Computed values

formula	case	method	remark	result
dissociation of adsorbed BH₂ into adsorbed BH and H on Rh(100)	-	harmonic transition-state theory on RPBE//rev-vdW-DF2	-	lg(k_fwd/s⁻¹) at 200 °C 12.1; lg(k_fwd/s⁻¹) at 300 °C 12.4; lg(k_fwd/s⁻¹) at 400 °C 12.5; log10 k_b (s⁻¹ per site, unit coverages) at 300 °C 10.4
the reaction Ni(CH3CH(CH2)CH3)(tmeda)Cl* + H* → Ni(tmeda)Cl* + CH3CH(CH3)CH3* on Al-terminated NiAl(100)	tmeda: tetramethylethylenediamine	harmonic transition-state theory on rev-vdW-DF2	this method missed its lab check on barriers; a lower path, on which other bonds change too, may exist; the barrier may be far too high, as the path may not begin at the reactant's lowest pose; only an estimate, as no saddle converged	log₁₀(k_1/s⁻¹), forward step, per site with θ = 1 for each adsorbed reactant, T = 200 °C -3.7; log₁₀(k_1/s⁻¹), forward step, per site with θ = 1 for each adsorbed reactant, T = 300 °C -0.7; log₁₀(k_1/s⁻¹), forward step, per site with θ = 1 for each adsorbed reactant, T = 400 °C 1.4; log10 k_b (s⁻¹ per site, unit coverages) at 300 °C -24.0
dissociation of adsorbed CHCO into adsorbed CHC and O on Ir(100)	-	harmonic transition-state theory on optB88-vdW//rev-vdW-DF2	the same calculation in rev-vdW-DF2 missed its lab check on barriers	lg(k_fwd/s⁻¹) at 200 °C -3.6; lg(k_fwd/s⁻¹) at 300 °C -0.8; lg(k_fwd/s⁻¹) at 400 °C 1.2; log10 k_b (s⁻¹ per site, unit coverages) at 300 °C -0.5
*Al(N(CH₃)₂)2 + *RuF₅ → *Al(N(CH₃)₂)2F + *RuF₄ step over the Al–Ru-terminated RuAl (110) facet	-	harmonic transition-state theory on RPBE//rev-vdW-DF2	a lower path, on which other bonds change too, may exist	log₁₀(k_1/s⁻¹), forward step, per site with θ = 1 for each adsorbed reactant, T = 200 °C 7.0; log₁₀(k_1/s⁻¹), forward step, per site with θ = 1 for each adsorbed reactant, T = 300 °C 8.1; log₁₀(k_1/s⁻¹), forward step, per site with θ = 1 for each adsorbed reactant, T = 400 °C 8.8; log10 k_b (s⁻¹ per site, unit coverages) at 300 °C -9.8
cyclo[CH₂CH₂CH₂CH₂CH₂]_ads → cyclo[CH₂CH₂CH₂CH₂CH]_ads + H_ads at the Co/Si-terminated CoSi₂(110) surface	-	harmonic transition-state theory on RPBE//rev-vdW-DF2	the reactant is unbound in this method, so this means little	lg(k_fwd/s⁻¹) at 200 °C 0.5; lg(k_fwd/s⁻¹) at 300 °C 2.5; lg(k_fwd/s⁻¹) at 400 °C 3.9
reaction CuI* + H* → Cu* + HI* on Al/Cu-terminated η2-CuAl(001) (axes b < c < a)	-	harmonic transition-state theory on RPBE//rev-vdW-DF2	no saddle, and the path may rise further	log₁₀(k_1/s⁻¹), forward step, per site with θ = 1 for each adsorbed reactant, T = 200 °C -7.7; log₁₀(k_1/s⁻¹), forward step, per site with θ = 1 for each adsorbed reactant, T = 300 °C -4.1; log₁₀(k_1/s⁻¹), forward step, per site with θ = 1 for each adsorbed reactant, T = 400 °C -1.6; log10 k_b (s⁻¹ per site, unit coverages) at 300 °C 12.8
AlFI₂* → AlI₂* + F* step on Al-terminated D0₂₃-ZrAl₃(110)	-	harmonic transition-state theory on optB88-vdW//rev-vdW-DF2	the same calculation in rev-vdW-DF2 missed its lab check on barriers	lg(k_fwd/s⁻¹) at 200 °C 8.2; lg(k_fwd/s⁻¹) at 300 °C 9.0; lg(k_fwd/s⁻¹) at 400 °C 9.6; log10 k_b (s⁻¹ per site, unit coverages) at 300 °C 10.6; log10 of the probability of reaction per surface impingement from the gas at 300 °C 0.0
surface reaction cyclo[CH(SiH)CHCHCHCH]* → (Cp)* + SiH* over the (131) surface of C54-type TiSi₂, Si/Ti-terminated, axis setting a < b < c	-	harmonic transition-state theory on r²SCAN+rVV10//rev-vdW-DF2	the same calculation in rev-vdW-DF2 missed its lab check on barriers	lg(k_fwd/s⁻¹) at 200 °C 10.3; lg(k_fwd/s⁻¹) at 300 °C 10.6; lg(k_fwd/s⁻¹) at 400 °C 10.8; log10 k_b (s⁻¹ per site, unit coverages) at 300 °C 2.4
reaction MoH2Cp2* + O* → MoH2(cyclo[CCHCHCHCH])(Cp)* + OH* on Mo(321) precovered with 10.8 O per nm²	surface cell area 1.67 nm²	harmonic transition-state theory on RPBE//rev-vdW-DF2	an adsorbate's ring lies on the surface, and has nearly left its metal; an adsorbed state may be short-lived; it may split as it lands; the barrier may be far too high, as the path may not begin at the reactant's lowest pose; may be too fast, as any rise to the separated fragments isn't counted	log₁₀(k_1/s⁻¹), forward step, per site with θ = 1 for each adsorbed reactant, T = 200 °C -4.9; log₁₀(k_1/s⁻¹), forward step, per site with θ = 1 for each adsorbed reactant, T = 300 °C -1.7; log₁₀(k_1/s⁻¹), forward step, per site with θ = 1 for each adsorbed reactant, T = 400 °C 0.5
reaction HfCp(NH)Cl* → Hf(HCl)CpN* on Hf/N-terminated HfN(100)	-	harmonic transition-state theory on optB88-vdW//rev-vdW-DF2	the same calculation in rev-vdW-DF2 missed its lab check on barriers; probably too high; no saddle, and the path may rise further; a reactant or product has no intact minimum	lg(k_fwd/s⁻¹) at 200 °C -24.0; lg(k_fwd/s⁻¹) at 300 °C -17.3; lg(k_fwd/s⁻¹) at 400 °C -12.6
elementary step SiI₃CH₃* + * → SiI₂CH₃* + I* on Mo₅Si₃(110) with Si termination	-	harmonic transition-state theory on r²SCAN+rVV10//rev-vdW-DF2	the same calculation in rev-vdW-DF2 missed its lab check on barriers; DFT didn't follow the whole path	lg(k_fwd/s⁻¹) at 200 °C 10.5; lg(k_fwd/s⁻¹) at 300 °C 10.9; lg(k_fwd/s⁻¹) at 400 °C 11.2; log10 k_b (s⁻¹ per site, unit coverages) at 300 °C -4.0; log10 of the probability of reaction per surface impingement from the gas at 300 °C -0.1
decomposition of adsorbed Zn(C₂H₅)₂Cl to adsorbed Zn(C₂H₅)Cl and adsorbed C₂H₅ on the W(110) surface	-	harmonic transition-state theory on r²SCAN+rVV10//rev-vdW-DF2	the same calculation in rev-vdW-DF2 missed its lab check on barriers; a bond is so stretched that an adsorbate may be little more than its pieces; the path may not begin at the reactant's pose; a reactant or product has no intact minimum; further bonds break past the saddle	lg(k_fwd/s⁻¹) at 200 °C 12.1; lg(k_fwd/s⁻¹) at 300 °C 12.1; lg(k_fwd/s⁻¹) at 400 °C 12.1